Calculated properties

| compound | space group | system | method | atomic volume [Å3/atom] |
|---|---|---|---|---|
| trigonal RuK2F6 | P-3m1 | - | r2SCAN | 14 |
| orthorhombic CdSn2S3 | Cmmm | Amm2-type ordering | r2SCAN | 23 |